Simulation summary

## gas-phase dissociative electron attachment e⁻ + Hdmae → NMe2⁻ + CH2CH2OH, parent molecule: 2-dimethylaminoethanol
CCSD(T)//ωB97X-D3(BJ) results
remark: not checked against measurements
thermochemical threshold energy at 0 K: 2.93 eV

## the gas-phase dissociative electron attachment e⁻ + SnMe2(OH)2 → SnMe(OH)2⁻ + CH3
B2GP-PLYP-D3(BJ)//ωB97X-D3(BJ) results
remark: not checked against measurements
thermochemical threshold energy at 0 K: 0.55 eV

## a-InGaZnO (In:Ga:Zn = 1:1:2), O atom (bonded to 1 Ga and 3 Zn; 3.02 Å from the defect) at an O vacancy holding one H (charge +1; as H on metal; the missing O was bonded to 1 In and 2 Zn; nearest metals Zn at 1.8 Å, In at 2.0 Å, Zn at 2.8 Å, Zn at 2.9 Å and Zn at 3.0 Å)
DFT (r2SCAN) results
remark: not checked against measurements; a learned potential made the glass; without the cell's charged background, about 0.2 eV higher per unit of positive charge; with the core hole its sign may differ
initial-state O 1s binding-energy shift (relative to its element's mean in the defect-free film): 0.41 eV
initial-state O 1s binding-energy shift (relative to the same atom without the defect): 0.24 eV

## clean Ru(0001), (diisopropylamino)silane adsorbed on a full inhibitor layer of butanethiol (bound by BuSH → C4H9S* + ½ H2; 5.7 per nm²), less one molecule per cell,, in-plane cell area 1.57 nm², pressure of the gas 10 Pa
transition-state theory on rev-vdW-DF2//r²SCAN+rVV10 results
remark: not checked against measurements; with estimated vibrations
log10 of the equilibrium fractional coverage by the intact molecule, ignoring reactions (250 °C): -9.5

## amorphous Si4O5N2, one triplet O2 molecule, at one cell's lowest site, centred 2.77 Å from the nearest atom of the undisturbed glass, closest contact O to O 2.81 Å
r²SCAN+rVV10 results
remark: not checked against measurements; a learned potential made the glass; the search can miss sites where the gas takes an electron or reacts
solution energy (from the free gas, negative if bound): -0.22 eV
zero-point correction to the solution energy: 0.03 eV

## the reaction Mo((CH3)3CN)2(N(CH3)2)2(g) + Zn(C2H5)2(g) → Mo(s) + Zn(g) + 2 CH3C(CH2)CH3(g) + 2 C2H4(g) + 4 HCN(g) + 6 H2(g)
rev-vdW-DF2 results
remark: this method missed its lab check, putting depositions too far uphill
electronic reaction energy: 10.98 eV
reaction free energy with each gas at 1 bar (200 °C): 0.59 eV
reaction free energy with each gas at 1 bar (300 °C): -1.21 eV
reaction free energy with each gas at 1 bar (400 °C): -3.02 eV

## beta-Si3N4 [P6_3/m, #176], Pt incorporated on the Si sublattice, charge -1, spin 1/2, about C1 symmetry, nucleus: Pt with 4 N at 1.97 to 2.12 Å, part of the defect and with the most spin
r²SCAN on HSE06 geometries results
remark: transition-metal guests' couplings missed their lab check; the orbital term is left out, and may be large; in a test radical the isotropic part was over 25% off the all-electron value
axial ¹⁹⁵Pt hyperfine coupling b (A∥ = a + 2b): 279 MHz

## cubic Cu [Fm-3m, #225], F_Cu + N_i defect complex, 108-atom host supercell
RPBE on rescaled r²SCAN geometries results
remark: not checked against measurements; only an order of magnitude, with no vibrational entropy
log10 of the equilibrium pairing constant (the pairs' concentration over the product of the lone atoms', all per host atom, in dilute solution at 100 °C): 3.7
log10 of the equilibrium pairing constant (the pairs' concentration over the product of the lone atoms', all per host atom, in dilute solution at 400 °C): 2.2

## the second transition state in the aqueous cleavage of the B-O bond of B(OH)2-OSi(OH)3 (a cluster model of borosilicate glass) by water, 3 further explicit waters, in pure water, associative path; at this point: H transfer
B3LYP-D4/C-PCM results
B-O distance (bond to the leaving group): 1.463 Å
magnitude of the imaginary frequency: 498 cm-1

## gaseous AlCl(NEt2)⁻, singlet, anion of: chloro(diethylamido)aluminium
ωB97X-D3(BJ) results
Al-Cl distance: 2.309 Å
Al-N distance: 1.864 Å
Cl-Al-N angle: 98 degrees

## a-HfO2/a-In2O3 stack, added N atom (bonded to 1 H at 1.02 Å, 2 In at 2.07 to 2.10 Å and 1 Hf at 2.25 Å; 0.7 Å into the amorphous In2O3 from the interface) at an O vacancy with added NH (charge 0; 1.0 Å into the amorphous In2O3 from the interface) in a stack
r²SCAN ΔSCF on HSE06 geometries results
remark: atoms' shifts narrowly missed their lab check; one small model of the interface
core-level N 1s binding energy (from the valence band maximum of amorphous In2O3, calibrated to one measured line): 394.93 eV

## an adlayer of atomic C on Mo/Si-terminated tetragonal MoSi2(110), 1.25 nm² cell
rev-vdW-DF2 results
remark: lies above a mixture of thinner and denser layers in rev-vdW-DF2
work function (4.8 per nm²): 5.44 eV
mean Bader charge per adsorbate (4.8 per nm²): -2.03 e

## gas-phase EI fragmentation pathway WCl5(AsH3) + e⁻ → [WCl5]⁺ + AsH3 + 2e⁻
PBE0-D3(BJ)//ωB97X-D3(BJ) results
remark: not checked against measurements
thermochemical threshold energy at 0 K: 9.11 eV

## amorphous SiO2 with 4.1 OH per nm², bis(cyclopentadienyl)dimethylhafnium adsorbed on a full inhibitor layer of (dimethylamino)trimethylsilane (bound by SiMe3(NMe2) + H* → SiC3H9* + C2H7N; 2.8 per nm²), less one molecule per cell,, 1.45 nm² cell, gas at 10 Pa
transition-state theory on ωB97M-V//r²SCAN+rVV10 results
remark: not checked against measurements; one patch of a glass that a learned potential made; the slab has a lower form; with estimated vibrations
log10 of the equilibrium fractional coverage by the intact molecule, ignoring reactions (250 °C): -6.2

## cubic InP [F-43m, #216], F interstitial defect, q = -1, n_def = 1 × 10²⁰ cm⁻³, no scattering by free carriers
r²SCAN + T-matrix and Boltzmann transport results
remark: this method missed its lab check on dopants that give free carriers; the defect's scattering is probably a little low
lattice thermal conductivity at 300 K (free paths limited by boundaries to 20 nm): 4.24 W/(m K)
lattice thermal conductivity at 300 K (free paths limited by boundaries to 100 nm): 10.0 W/(m K)
lattice thermal conductivity at 300 K (free paths limited by boundaries to 1000 nm): 21.4 W/(m K)

## vapor-phase conversion of Si(CH3)4 and SiH2Cl2 into SiCl(CH3)3 and SiH2ClCH3 by exchange of ligands
ωB97X-D3(BJ) results
reaction entropy at 298 K and 1 bar: 18.3 J/(mol K)
zero-point contribution to the reaction enthalpy: 0.1 kJ/mol